DFT results

[r²SCAN+rVV10] bare W(110) surface, reaction Hf(NMe2)4 → Hf(NMe2)3* + NMe2* (Hf(NMe2)4 = tetrakis(dimethylamido)hafnium) at a full inhibitor layer of pentanenitrile (bound by BuCN → C5H8N* + ½ H2; 2.7 per nm²), 1.48 nm² of surface per supercell: TS bond length of the reacting Hf–N pair = 3.03 Å, TS bond length of the reacting N–W pair = 2.11 Å
[rev-vdW-DF2//r²SCAN+rVV10] bare Pt(111) surface, reaction C6H17N2Si* → CH2* + C5H15N2Si* at a full inhibitor layer of bis(dimethylamino)dimethylsilane (bound by SiMe2(NMe2)2 → SiC6H17N2* + ½ H2; 1.2 per nm²), 1.67 nm² of surface per supercell (remark: r2SCAN+rVV10 missed its lab check on layers' densities and losses; the products may lie far above their lowest places): E_rxn, adsorbed final state = 0.03 eV
[transition-state theory on r²SCAN+rVV10] bare Ru(0001), reaction [C6H5N]H* + Rh(acac)3 → [C6H5N]Rh(acac)2* + Hacac (Rh(acac)3 = tris(acetylacetonato)rhodium) at a full inhibitor layer of aniline (bound by aniline → C6H6N* + ½ H2; 1.9 per nm²), 1.57 nm² cell, gas at 10 Pa (remark: not checked against measurements; the top may be a constrained point on the way into the layer; with estimated vibrations): log10 of the frequency factor for reaction of the adsorbed molecule in s⁻¹ at 250 °C = 9.1, log10 of the first-order rate constant for reaction of the adsorbed species, in s⁻¹, at 250 °C = -2.9
[optB88-vdW//r²SCAN+rVV10] amorphous SiO2 with 4.1×10¹⁴ OH/cm², reaction O-H* + Mn(iPr-amd)2 → O-Mn(iPr-amd)* + HiPr-amd (Mn(iPr-amd)2 = bis(N,N'-diisopropylacetamidinato)manganese) at a full inhibitor layer of (dimethylamino)trimethylsilane (bound by SiMe3(NMe2) + H* → SiC3H9* + C2H7N; 2.8 per nm²), 1.45 nm² of surface per supercell (remark: not checked against measurements; one patch of a glass that a learned potential made; the slab has a lower form): adsorbed-product state energy with respect to the isolated reactants = 0.77 eV, E(separated products) − E(separated reactants) = 0.30 eV
[transition-state theory on r²SCAN+rVV10] Si(100)-(2×1), with one H on each dimer atom, carrying the product of Mo(C6H6)2 → Mo(C6H6)* + C6H6, H2 adsorbed, 1.18 nm² of surface per supercell (remark: not checked against measurements; a bond of the adsorbed molecule is much longer than in the gas; the precursor's own reaction is doubtful): Arrhenius activation energy of molecular desorption at 250 °C = 0.69 eV, log10(ν_des / s⁻¹) for desorption of the intact molecule at 250 °C = 15.6, log10 k_des (k_des in s⁻¹) for desorption of the intact molecule at 150 °C = 7.3, log10 k_des (k_des in s⁻¹) for desorption of the intact molecule at 250 °C = 8.9, log10 k_des (k_des in s⁻¹) for desorption of the intact molecule at 350 °C = 10.0, log10 k_des (k_des in s⁻¹) for desorption of the intact molecule at 450 °C = 10.7
[rev-vdW-DF2//r²SCAN+rVV10] clean c-TaN(100), distorted, reaction MoO2Cl2 → MoO2Cl* + Cl* at a full inhibitor layer of aniline (bound by aniline → C6H6N* + ½ H2; 3.9 per nm²), less one molecule per cell,, 1.54 nm² of surface per supercell (remark: not checked against measurements; from a constrained structure, not a true saddle; its electronic state is in doubt; the ideal slab's distortion is peculiar to this cell): saddle-point energy relative to the isolated reactants = -4.43 eV, ETS − EIS, with the adsorbed state as initial state (IS) = 0.70 eV, ΔETS = ETS(with inhibitor) − ETS(without inhibitor), best site on each surface = 0.48 eV
[transition-state theory on rev-vdW-DF2//r²SCAN+rVV10] clean (100) surface of TiN, reaction Ru(cymene)(chd) → Ru(chd)* + cymene* (Ru(cymene)(chd) = (1,3-cyclohexadiene)(p-cymene)ruthenium) at a full inhibitor layer of aniline (bound by aniline → C6H6N* + ½ H2; 4.5 per nm²), supercell area 1.78 nm², p_gas = 10 Pa (remark: not checked against measurements; a surface atom is drawn up, over an unknown barrier; from a constrained structure, not a true saddle; its electronic state is in doubt; with estimated vibrations): Arrhenius activation energy Ea with the adsorbed state as initial state, T = 250 °C = 5.98 eV, log10 of the first-order rate constant for reaction of the adsorbed species, in s⁻¹, at 250 °C = -45.0, log10 of the reactive sticking coefficient at 250 °C = -59.7
[rev-vdW-DF2//r²SCAN+rVV10] amorphous HfO2 with 6.7×10¹⁴ OH/cm², reaction O-H* + SiH3(nBu) → O-SiH2(nBu)* + H2 (SiH3(nBu) = butylsilane), 1.19 nm² of surface per supercell (remark: r2SCAN+rVV10 missed its lab check on barriers; a lower path may exist; one patch of a glass that a learned potential made): ETS − EIS, with the adsorbed state as initial state (IS) = 1.23 eV, saddle-point energy relative to the isolated reactants = 0.53 eV
[r²SCAN+rVV10] hydroxylated ZrO2(-111) in the monoclinic phase, with 4.5 bridging OH/nm², tetrakis(dimethylamido)zirconium adsorbed on a full inhibitor layer of aniline (bound by aniline + OH* → C6H6N* + H2O; 2.3 per nm²), 1.33 nm² of surface per supercell: minimum H(molecule)–Zr(surface) distance = 2.49 Å, vertical position of the precursor's Zr atom relative to the topmost non-hydrogen atom of the unperturbed layer, positive above = 1.7 Å, net Bader charge on the adsorbed molecule = 0.02 e
[rev-vdW-DF2//r²SCAN+rVV10] amorphous Si3N4 with 4.3 NH2 and 4.3 NH per nm², carrying the product of N-H* + Ru(EtCp)(NC4H4) → N-Ru(EtCp)* + pyrrole, H2 adsorbed, 1.16 nm² of surface per supercell (remark: not checked against measurements; one patch of a glass that a learned potential made; the precursor's own reaction is doubtful; the slab has a lower form): adsorption energy of the intact molecule, negative when bound = -0.10 eV
[r²SCAN+rVV10] bare Mo(110) surface, reaction MoO2Cl2 → MoO2Cl* + Cl* at a full inhibitor layer of pyridine (bound by pyridine → C5H4N* + ½ H2; 4.6 per nm²), 1.54 nm² of surface per supercell: shorter of the two Mo-Cl distances involved in the reaction at the transition state = 2.38 Å, longer of the two reacting Mo-Cl distances at the TS = 3.10 Å
[HSE06-D3(BJ)//r²SCAN+rVV10] hydroxylated hexagonal La2O3(0001), with 10.0 OH per nm², reaction O-H* + Ru(EtCp)2 → O-Ru(EtCp)* + EtCpH (Ru(EtCp)2 = bis(ethylcyclopentadienyl)ruthenium), 1.20 nm² cell (remark: not checked against measurements; the slab has a lower form; the surface has many forms, and lower ones may exist): adsorbed-product state energy with respect to the isolated reactants = 0.91 eV, E(separated products) − E(separated reactants) = 1.68 eV, reaction energy for desorption of the gaseous product = 0.76 eV
[transition-state theory on r²SCAN+rVV10] bare Cu(111) surface, reaction HfCp(NMe2)3 → C11H22HfN3* + H* (by C-H scission; HfCp(NMe2)3 = (cyclopentadienyl)tris(dimethylamido)hafnium) at a full inhibitor layer of (dimethylamino)dimethyl(octyl)silane (bound by SiMe2(nOct)(NMe2) → SiC12H28N* + ½ H2; 1.3 per nm²), less one molecule per cell,, supercell area 1.48 nm², p_gas = 10 Pa (remark: not checked against measurements; assumes that the H is carried off; with estimated vibrations): log10 of the net rate per site in s⁻¹ at 150 °C, ignoring competing reactions = 4.1, log10 of the net rate per site in s⁻¹ at 250 °C, ignoring competing reactions = 4.0, log10 of the net rate per site in s⁻¹ at 350 °C, ignoring competing reactions = 3.7
[transition-state theory on r²SCAN+rVV10] amorphous MoO3 with 4.1 OH/nm² (model of the native oxide on Mo), reaction O-H* + HfCl4 → O-HfCl3* + HCl at a full inhibitor layer of ethanol (bound by EtOH + OH* → C2H5O* + H2O; 3.4 per nm²), less one molecule per cell,, supercell area 1.46 nm², p_gas = 10 Pa (remark: not checked against measurements; from a constrained structure, not a true saddle; one patch of a glass that a learned potential made; the products lie above the transition state; with estimated vibrations): log10 of the frequency factor for reaction of the adsorbed molecule in s⁻¹ at 250 °C = 13.1, log10 of the first-order rate constant for reaction of the adsorbed species, in s⁻¹, at 250 °C = 3.9
[transition-state theory on rev-vdW-DF2//r²SCAN+rVV10] a-WO3 surface (4.1 OH nm⁻²) representing the native oxide of tungsten, reaction C2H3O2* + H2 → AcOH + H* at a full inhibitor layer of acetic acid (bound by AcOH + OH* → C2H3O2* + H2O; 3.4 per nm²), supercell area 1.46 nm², p_gas = 10 Pa (remark: r2SCAN+rVV10 missed its lab check on layers' densities and losses; from a constrained structure, not a true saddle; one patch of a glass that a learned potential made; other bonds change too; the loss may only thin the layer; the reference surface relaxed to a lower form; with estimated vibrations): log10 of the net rate per site in s⁻¹ at 150 °C, ignoring competing reactions = -8.2, log10 of the net rate per site in s⁻¹ at 250 °C, ignoring competing reactions = -5.9, log10 of the net rate per site in s⁻¹ at 350 °C, ignoring competing reactions = -4.3, log10 of the net rate per site in s⁻¹ at 450 °C, ignoring competing reactions = -3.1
[transition-state theory on rev-vdW-DF2//r²SCAN+rVV10] Si0.5Ge0.5(100) with Si–Ge dimers each carrying OH on the Si and H on the Ge, the OH alternating sides along the row, reaction Ge-H* + MoOCl4 → Ge-MoOCl3* + HCl, supercell area 1.22 nm², p_gas = 10 Pa (remark: this method missed its lab check on sticking probabilities; an electron probably moves on adsorption; one random arrangement of the alloy; with estimated vibrations): log10 of the first-order rate constant for reaction of the adsorbed species, in s⁻¹, at 250 °C = 4.2
[transition-state theory on rev-vdW-DF2//r²SCAN+rVV10] amorphous Al2O3 with 7.2×10¹⁴ OH/cm², tris(acetylacetonato)ruthenium adsorbed, supercell area 2.22 nm², p_gas = 10 Pa (remark: not checked against measurements; a lower, reacted state exists; one patch of a glass that a learned potential made; the slab has a lower form): lg θeq for molecular adsorption at 250 °C, with no reactions considered = -4.9
[r²SCAN+rVV10] GaN(0001) with 3/4 ML OH and 1/4 ML H2O on the top-layer Ga atoms, reaction Mo(CO)6 → Mo(CO)5* + CO, 1.05 nm² of surface per supercell (remark: the polar slab has an unscreened field; the slab has a lower form): Bader partial charge on the reacting O atom in the transition-state structure = -1.28 e, Bader partial charge on the reacting Mo atom in the transition-state structure = 1.40 e, Bader partial charge on the reacting C atom in the transition-state structure = 1.15 e
[rev-vdW-DF2//r²SCAN+rVV10] bare Co(0001) surface, bis(cyclopentadienyl)cobalt adsorbed on a full inhibitor layer of acetic acid (bound by AcOH → C2H3O2* + ½ H2; 6.8 per nm²), less one molecule per cell,, 1.47 nm² of surface per supercell (remark: not checked against measurements; its electronic state is in doubt; the inhibitors move aside, over an unknown barrier): adsorption energy of the intact molecule, negative when bound = -0.70 eV
[transition-state theory on optB88-vdW//r²SCAN+rVV10] wurtzite CoO(0001) with 5.7 bridging OH per nm² (a model of cobalt's native oxide), reaction HfCp(NMe2)3 → Hf(C5H5)(NMe2)2* + NMe2* (HfCp(NMe2)3 = (cyclopentadienyl)tris(dimethylamido)hafnium), 1.40 nm² cell, gas at 10 Pa (remark: r2SCAN+rVV10 missed its lab check on sticking probabilities; a lower path may exist; includes a rearrangement of the surface; this method nearly closes the oxide's gap; with estimated vibrations): log10 of the first-order rate constant for reaction of the adsorbed species, in s⁻¹, at 250 °C = 10.1
[transition-state theory on r²SCAN+rVV10] bare W-terminated (0001) WC, tetrakis(dimethylamido)hafnium adsorbed on a full inhibitor layer of (dimethylamino)trimethylsilane (bound by SiMe3(NMe2) → SiC4H12N* + CH3*; 1.1 per nm²), 0.88 nm² of surface per supercell (remark: not checked against measurements; with estimated vibrations): Arrhenius activation energy of molecular desorption at 250 °C = 0.91 eV, log10(ν_des / s⁻¹) for desorption of the intact molecule at 250 °C = 19.1, log10 k_des (k_des in s⁻¹) for desorption of the intact molecule at 150 °C = 8.3, log10 k_des (k_des in s⁻¹) for desorption of the intact molecule at 250 °C = 10.4, log10 k_des (k_des in s⁻¹) for desorption of the intact molecule at 350 °C = 11.8
[transition-state theory on optB88-vdW//r²SCAN+rVV10] (0001)-oriented wurtzite ZnO with a hydroxyl-terminated surface carrying 5.6 bridged OH groups/nm², reaction O-[C3H9Si]* + MoCl5 → O-MoCl4* + [C3H9Si]Cl at a full inhibitor layer of (dimethylamino)trimethylsilane (bound by SiMe3(NMe2) + H* → SiC3H9* + C2H7N; 2.8 per nm²), supercell area 1.44 nm², p_gas = 10 Pa (remark: not checked against measurements; a surface atom is drawn up, over an unknown barrier; from a constrained structure, not a true saddle; may be too low, as electrons probably enter the slab's coarsely sampled conduction band; other bonds change too; the polar slab has an unscreened field; the top may be a constrained point on the way into the layer; with estimated vibrations): Arrhenius activation energy Ea with the adsorbed state as initial state, T = 400 °C = 1.60 eV, log10 of the first-order rate constant for reaction of the adsorbed species, in s⁻¹, at 400 °C = -0.6, common logarithm of the rate coefficient for the reverse process (per second) at 400 °C = -10.2, log10 of the reactive sticking coefficient at 400 °C = -13.7
[transition-state theory on r²SCAN+rVV10] amorphous Ta2O5 with 4.7 OH per nm², reaction [C4H9S]* + MoCl5 → Cl* + [C4H9S]MoCl4 at a full inhibitor layer of butanethiol (bound by BuSH + OH* → C4H9S* + H2O; 3.1 per nm²), less one molecule per cell,, 1.27 nm² cell, gas at 10 Pa (remark: not checked against measurements; one patch of a glass that a learned potential made; the slab has a lower form; with estimated vibrations): Arrhenius activation energy Ea with the adsorbed state as initial state, T = 400 °C = 0.13 eV, log10 of the first-order rate constant for reaction of the adsorbed species, in s⁻¹, at 400 °C = 12.2, common logarithm of the rate coefficient for the reverse process (per second) at 400 °C = 12.2
[transition-state theory on rev-vdW-DF2//r²SCAN+rVV10] amorphous Si2N2O with 1.7 NH2, 3.4 OH and 3.4 NH per nm², reaction O-H* + Hf(MeCp)2Me(OMe) → O-Hf(MeCp)2Me* + MeOH (Hf(MeCp)2Me(OMe) = methoxo(methyl)bis(methylcyclopentadienyl)hafnium), 1.18 nm² cell, gas at 10 Pa (remark: this method missed its lab check on sticking probabilities; its edge-sharing tetrahedra may be unusually reactive; one patch of a glass that a learned potential made; the slab has a lower form): log10 of the net rate per site in s⁻¹ at 150 °C, ignoring competing reactions = 0.1, log10 of the net rate per site in s⁻¹ at 250 °C, ignoring competing reactions = -0.7, log10 of the net rate per site in s⁻¹ at 350 °C, ignoring competing reactions = -1.2, log10 of the net rate per site in s⁻¹ at 450 °C, ignoring competing reactions = -1.6